DFT results

GeSi2N4 [P21/m] by DFT-PBEsol => lattice parameter a 7.742 Å, b lattice parameter 2.965 Å, unit cell dimension c 7.772 Å, crystallographic density D_x 3.959 g cm⁻³, ⟨d_NN⟩ 1.749 Å, lattice angle β of the conventional cell 119.6 °